Pb4 Sn1 Te5 (R-3m, No. 166) was studied in r2SCANh, where its energy of formation equals -0.47 eV per atom. Within r2SCAN+rVV10, Mg1 Se1 Te1 Zn1 (R3m, No. 160) is found to have a lattice thermal conductivity in its best direction at 300 K by the Boltzmann equation in r2SCAN of 14.99 W/(m K). Al3 Cu1 Sc3 Si2 (P-62m, No. 189) was studied in DFT-r2SCAN, where its net moment equals 0.00 μB per atom. Within r2SCAN+U, maricite-type AgMnVO4 is found to have a net moment of 0.00 μB per atom.